Crystal; System; Functional; Remark; net atoms-in-molecules (AIM) charge of the adsorbate [e]; Δφ on adsorption [eV]; Maximum harmonic vibrational wavenumber of the adsorbate [cm⁻¹]
CH3 adsorbed on Si-terminated tetragonal WSi2(112) precovered with 18.5 W per nm²; 1.24 nm² cell; rev-vdW-DF2; the layer is metastable; -0.50; -0.15; 2974